Calculated properties

Crystal	Case	Method	Remark	¹¹⁵In Fermi contact hyperfine coupling [MHz]	¹¹⁵In hyperfine interaction along the principal axis of weakest coupling [MHz]	¹¹⁵In hyperfine interaction along the principal axis of second-strongest coupling [MHz]	Principal hyperfine parameter Aii of ¹¹⁵In (largest in magnitude) [MHz]
amorphous InGaZnO4	In atom (neighbours O at 2.06, 2.09, 2.11 and 2.17 Å; nearest metal Zn at 2.98 Å; 2.07 Å from the defect) at an O vacancy (charge +1; the missing O was bonded to 3 In and 1 Ga; nearest metals In at 2.1 Å, In at 2.2 Å, In at 2.3 Å, Ga at 2.3 Å and Ga at 3.3 Å)	HSE06 on r2SCAN geometries	not checked against measurements; a learned potential made the glass; it may ionize in a larger cell; this method's Ga and In couplings were 30 to 70% too small in two measured radicals; the isotropic part lacks core polarization; this form is never the stable one in HSE06	896	859	862	965